First-principles data

1. solid Ru(C5Me5)(C5H7N2) (C5H7N2 has SMILES Cc1cc(C)[n-]n1), molecular solid, SG P212121, 4 f.u./primitive cell: r2SCAN-D4//rev-vdW-DF2 (remark: the same calculation in rev-vdW-DF2 missed its lab check on differences between like compounds; melting and decomposition are ignored; this method overstates metal-organics' vapor pressures, on average over tenfold; a very soft mode may overstate the entropy and pressure) log10 VP (Pa, 25 °C) -1.0, log10 VP (Pa, 75 °C) 1.6, log10 VP (Pa, 125 °C) 3.5, log10 VP (Pa, 175 °C) 5.0, sublimation point at 1 Torr 361 K
2. Σ51 (551)[1-10] symmetric tilt grain boundary in rock-salt HfN: r²SCAN (remark: not checked against measurements; a lower structure may exist) work of separation 3.24 J m-2
3. conversion of CH3C(O)OOH and SiH(OH)(GeH3)2 to CH3COOH and SiH(OH)(GeH3)(OGeH3) in an aqueous medium, 1 M in pure H2O, no dissociation, no explicit solvent waters: ωB97M-V/SMD//B3LYP-D4 (remark: checked against only a few measurements) reaction Gibbs energy ΔrG at 25 °C -459.0 kJ mol⁻¹, electronic energy change of the reaction -464.6 kJ mol⁻¹
4. gas-phase reaction ZrCl3(OiPr) → ZrCl2(OiPr) + Cl: ωB97M(2)//PBE0-D3(BJ) (remark: not checked against measurements) ΔH_diss(298 K) of the bond 484.8 kJ mol⁻¹
5. amorphous SiO2 surface bearing 4.1 OH groups per nm², RuO4 adsorbed on a full inhibitor layer of butyltrihydroxysilane (bound by Si(nBu)(OH)3 + H* → SiC4H11O2* + H2O; 2.8 per nm²), less one molecule per cell,, cell footprint 1.45 nm²: transition-state theory on rev-vdW-DF2//r2SCAN+rVV10 (remark: not checked against measurements; one patch of a glass that a learned potential made; the slab has a lower form; with estimated vibrations) Arrhenius activation energy of molecular desorption at 250 °C 0.41 eV, log10[k_des,mol (s⁻¹)] at 150 °C 10.5, log10[k_des,mol (s⁻¹)] at 250 °C 11.5, log10[k_des,mol (s⁻¹)] at 350 °C 12.1
6. amorphous Al2O3 bearing 7.2 OH groups per square nanometer, surface O atom (bonded to 2 Al, and to N of the adsorbate; 2.4 Å below the adsorbate-free surface's top heavy atom) beside intact adsorbed NH, adsorbed at an areal density of 0.90/nm²: r2SCAN+rVV10 (remark: one small patch, and a learned potential made the glass; the surface is metastable, as it has a lower form; at best metastable, as a reacted form is lower; a bond of the surface opens) distance from O to its nearest bonded Al neighbour 1.82 Å, d_max(O–Al) 1.92 Å, O(surface)-N(adsorbate) bond distance 1.50 Å
7. RhTi2 (space group I4/mmm, #139): GGA-PBEsol (remark: not checked against measurements) ρ₀λ product along a (constant mean free path approximation) 12.5 ×10⁻¹⁶ Ω m², ρλ along the c axis at constant λ 20.4 ×10⁻¹⁶ Ω m², ρλ averaged over directions at constant λ 14.3 ×10⁻¹⁶ Ω m²
8. O diffusion along the coincidence interface of Rh(111) with O-terminated α-quartz SiO2(0001), surface cell ratio 13:4, misorientation 13.9°, ε1 = -1.5% and ε2 = -1.5% in SiO2: r²SCAN (remark: this method missed its lab check; an idealized interface) ΔE_sub of O relative to the most stable O state there 0.16 eV, energy of interstitial O above the most favourable O configuration there 0.00 eV
9. gas-phase reaction Zn(NMe2)2 + NH3 → Zn(NH2)(NMe2) + HNMe2: PBE0-D3(BJ) (remark: not checked against measurements; the barrier from the reactants' complex may be much higher) ΔH‡ (298 K), one step, relative to separated reactants -7.4 kJ mol⁻¹, entropy change from separated reactants to the transition state of one step (298 K, 1 bar) -150 J/(mol K)
10. CH3O on Br/Mo(110) at an Br precoverage of 6.2 atoms/nm², 1.12 nm² of surface per periodic cell: rev-vdW-DF2 (remark: this method missed its lab check on clean surfaces) formation energy relative to CH4(g), H2O(g) and H2(g) -0.35 eV, change in adsorbate binding energy from the clean surface (positive = weakened, negative = strengthened) 0.18 eV
11. methylated silica glass (SiCOH) with equal numbers of methyl groups and Si atoms (simulation cell Si22C22O33H66), reaction Si-CH3 + HCl → Si-Cl + CH4 of one molecule with one Si-CH3 bond, reactant complex at a single typical site: bond length 1.84 Å, Si under attack with 3 O and 1 C neighbors, departing C with 3 H and 1 Si neighbors at 111°, 111° and 111° to the bond: r2SCAN+rVV10 (remark: the glass is a bond-switching model) net atomic charge on the attacked Si (Bader) 3.15 e, QTAIM charge of the leaving C atom -0.73 e, net Bader charge on the reacting molecule's Cl -0.42 e, QTAIM charge of the transferred H atom 0.39 e
12. vapor-phase conversion of Ir(acac)(CO)2 into IrH(SiH3)(acac)(CO)2 by oxidative addition of SiH4, acac: acetylacetonate: transition-state theory with Eckart tunneling on r2SCAN-D4//ωB97X-D3(BJ) (remark: the same calculation in ωB97M-V missed its lab check on rates; may be far slower at low pressure) log10 rate constant (cm3 molecule-1 s-1, 100 °C, high-P limit) -20.8, log10 rate constant (cm3 molecule-1 s-1, 200 °C, high-P limit) -19.2, log10 rate constant (cm3 molecule-1 s-1, 300 °C, high-P limit) -18.0, log10 rate constant (cm3 molecule-1 s-1, 400 °C, high-P limit) -17.2